compound & system & method & remark & result \\
\hline
amorphous SiO2 with 4.1 OH per nm² & band of the O-H stretch of hydrogen-bonded OH bonded to Si (one mode per cell) at the reacting site before the step O-H* + O-Hf(NEtMe)3* → (O)2Hf(NEtMe)2* + HNEtMe (earlier: Hf(NEtMe)4 binds at O-H and loses NEtMe as HNEtMe), 1.5 nm² cell & r²SCAN+rVV10 & one small patch, and a learned potential made the glass & average length of the bonds undergoing the stretching vibration 0.994 Å; longitudinal interatomic force constant (Cartesian IFC) of the bond 34.4 eV/Å²; d(H···N) 1.80 Å \\
Si(100)-(2×1):H,NH2 (one of each per dimer, NH2 at the same end of every dimer in a row) & band of the Si-H stretch of SiH bonded to three Si (one mode per cell) at the reacting site before the step N-H* + SiMe3(NMe2) → N-SiMe3* + HNMe2, 1.2 nm² cell & rev-vdW-DF2 & - & average length of the bonds undergoing the stretching vibration 1.511 Å \\